* Sn₂Ge₄SiC in Fmm2: GGA-PBEsol enthalpy of formation 0.3 eV atom⁻¹
* Sn₇Ge₆Si₃ in Pm: r²SCAN+rVV10 enthalpy of formation 0.1 eV atom⁻¹
* Ni₂PdSn in Cmcm: LDA (remark: doubtful: it includes the strain energy of another functional's geometry) enthalpy of formation -0.3 eV atom⁻¹
* In2Ga2AlP5 in Imm2: r²SCAN+D3(BJ) enthalpy of formation -0.5 eV atom⁻¹
* SrCa₂Cd₃O₆ in C2/m: WC (remark: doubtful: it includes the strain energy of another functional's geometry) enthalpy of formation -2.0 eV atom⁻¹
* SrPb₄Se₂S₃ in Immm: PET-OMAD-S (machine-learned potential) enthalpy of formation -0.9 eV atom⁻¹
* TaRhCo4 in F-43m: PET-OMat-S (machine-learned potential) enthalpy of formation -0.2 eV atom⁻¹
* Ga₂AlSb₃ in P31m: GGA-PBEsol enthalpy of formation -0.1 eV atom⁻¹
* SrSnO3 in Cmcm: r²SCAN+rVV10 enthalpy of formation -2.5 eV atom⁻¹
* BaScGa in P4/nmm: HSE enthalpy of formation -0.4 eV atom⁻¹
* Hf₂TiGeO₈ in C222: r²SCAN+D3(BJ) (remark: doubtful: it includes the strain energy of another functional's geometry) enthalpy of formation -3.1 eV atom⁻¹
* Cd₂As₂O₇ (cadmium diarsenate) in C2/c: r²SCAN+rVV10 enthalpy of formation -1.5 eV atom⁻¹